Computed values

* a bilayer of α-In2Se3-type Al2Te3 (fourfold side down) on α-In2Se3-type Al2Te3 (fourfold side up) midway between AcBbA BcCaB and AcBbA CaAbC stacking, sites lettered from the bottom, anions in capitals: optB86b-vdW (remark: not checked against measurements; sensitive to the choice of valence shells) energy relative to AcBbA BcCaB stacking 19.49 meV per unit cell, interlayer spacing between the facing atomic planes 3.621 Å
* amorphous In-Ga-O with In:Ga = 2:1, O atom (bonded to 4 In at 2.07 to 2.28 Å), no defects, quench #8: r²SCAN (remark: such values missed their lab check; a learned potential made the glass) quadrupole coupling C_Q of ¹⁷O 1.52 MHz, field-gradient asymmetry η 0.75
* periodic (110) heterostructure of alternating B1-phase MgO and ZnO layers, 2 and 1 cation planes in turn, stress-free, space group Immm, pseudocubic axes a ≤ b: r2SCAN+rVV10 (remark: not checked against measurements) lattice constant a 4.214 Å, lattice constant b 4.214 Å, lattice constant c 4.208 Å, volume per formula unit 18.68 Å³, largest deviation of a cell angle from 90° 0.1 degrees
* O vacancy with added H and F near the a-HfO2/a-SiO2 interface, 0.3 Å from interface 1 on the amorphous HfO2 side: HISS (remark: one site in one model; not checked against measurements) binding energy (positive if bound) relative to a free H atom and a free F atom (charge +1 before and after) 6.94 eV, binding energy (positive if bound) relative to a free H atom and a free F atom (charge 0 before and after) 8.29 eV, binding energy (positive if bound) relative to a free H atom and a free F atom (Fermi level at the CBM of amorphous HfO2) 10.13 eV
* an O vacancy near the interface of orthorhombic Hf0.5Zr0.5O2(100) on amorphous Al2O3, 5.9 Å into the orthorhombic Hf0.5Zr0.5O2 from interface 1, total charge 0, reaction: among the atoms of the O vacancy + H2, a step that breaks Zr-H and Hf-H and forms Hf-H: RPBE (remark: one path at one site in one model; not checked against measurements) energy of the final state relative to the neutral site alone and H2 in the gas -0.63 eV
* Ga on As's site near the interface of Al2O3 on cation-terminated In0.5Ga0.5As(001), 4.7 Å into the In0.5Ga0.5As from interface 2, the lower cation-terminated (001) face of In0.5Ga0.5As against Al2O3, at a site bonded to 2 Ga + 2 In: HISS (remark: one site in one model; shallow levels aren't counted) stable charge with the Fermi level at the VBM of In0.5Ga0.5As 1 e, stable charge with the Fermi level at the CBM of In0.5Ga0.5As -1 e
* reaction Co(Me-amd)2* → Co(Me-amd)* + Me-amd* on Co(0001), Me-amd: N,N'-dimethylacetamidinate: rev-vdW-DF2 (remark: this method puts whole depositions too far uphill) reaction energy (each species adsorbed separately) 0.13 eV
* β-Si3N4(0001) surface terminated with 6.0 NH2 and 6.0 NH per nm², band of the rock of SiH3 bonded to N (mixed with the bend of NH bonded to two Si; one mode per cell) at the reacting site after the step N-H* + SiH3(NiPr2) → N-SiH3* + HNiPr2, cell covering 1.5 square nanometres: r2SCAN+rVV10 (remark: not checked against measurements; the product may have lower forms) infrared intensity (per cell, field normal to the surface) 1.6 km/mol
* the reactant complex of the gas-phase protolysis In(CH3)3 + CH3C(O)OH → In(CH3C(O)O)(CH3)2 + CH4, singlet: ωB97X-D3(BJ) entropy at 298 K and 1 bar relative to the separated reactants -161.4 J/(mol K), total Hirshfeld charge on the first reactant's atoms -0.14 e
* non-crystalline ZrO2 layer over a non-crystalline Al2O3 underlayer, O atom (bonded to 3 Zr at 2.02 to 2.25 Å; 4.0 Å from the defect's centre; 4.8 Å into the amorphous ZrO2 from the interface) at interstitial H (charge -1; 2.0 Å into the amorphous ZrO2 from the interface) in a stack: HSE06 ΔSCF (remark: atoms' shifts narrowly missed their lab check; one small model of the interface) core-level O 1s binding-energy shift (relative to the mean line inside the amorphous ZrO2 without the defect) -0.28 eV
* bare θ-TaN(0001), ending in Ta, surface Ta atom (bonded to H and 3 N; level with the adsorbate-free surface's top heavy atom) beside reacted acetic acid (split into C2H3O (on Ta), O (on Ta) and H (on Ta)), coverage 1.12 per nm²: r2SCAN ΔSCF on r2SCAN+rVV10 geometries (remark: its lab check passed, but had no case like this; the surface is metastable, as it has a lower form; its calibration, in a metal, may not carry over; other products may be lower) core-level Ta 4f7/2 binding energy (from the Fermi level, calibrated to one measured line) 22.73 eV
* 4H-silicon carbide, C–Ti complex (C_Si–Ti_Si), 4H polytype, charge -1, spin 1/2, on the quasi-cubic site of Si and the quasi-cubic site of Si, about C1 symmetry, nucleus: Si with 4 C at 1.83 to 1.90 Å, 3.15 Å from the atom with the most spin: PBEsol on HSE06 geometries net spin on the atom (in its Voronoi cell) 0.014 electrons
* Si diffusion along the Σ11 (113)[1-10] symmetric tilt grain boundary in fcc Cu: PBEsol (remark: the same calculation in r2SCAN missed its lab check) activation energy including any defect formation (along [1-10]) 1.40 eV, activation energy including any defect formation (along [33-2]) 1.79 eV, activation energy in the easiest direction minus the bulk's -0.46 eV, activation energy in the easiest direction minus the bulk's, plus the segregation energy -0.55 eV
* zirconium trialuminide (ZrAl3) in I4/mmm, D0₂₃, sheared on (001) toward [110] under pure shear stress, all other stresses relaxed: RPBE true shear stress (at 19% shear strain) 11.3 GPa, true shear stress (at 21% shear strain) 11.0 GPa, true shear stress (at 24.5% shear strain) 10.0 GPa
* homogeneous gas-phase protolytic reaction between GeCl(NH2)3 and NH3 producing Ge(NH2)4 and HCl: ωB97X-D3(BJ) reaction entropy at 298 K and 1 bar -24.5 J/(mol K), zero-point contribution to the reaction enthalpy -6.4 kJ/mol
* (0001)-oriented α-Al2O3 with a hydroxylated surface (15.3 bridging OH sites/nm²), band of the symmetric C-H stretch of CH3 bonded to Si (2 modes per cell) at the reacting site before the step O-H* + O-SiMe2(NMe2)* → (O)2SiMe2* + HNMe2 (earlier: SiMe2(NMe2)2 binds at O-H and loses NMe2 as HNMe2), cell covering 1.4 square nanometres: r2SCAN+rVV10 (remark: such values missed their lab check in r2SCAN+rVV10) harmonic wavenumber (intensity-weighted mean) 3001 cm-1, anharmonic wavenumber (Morse estimate) 2873 cm-1, harmonic wavenumber with D in place of H 2156 cm-1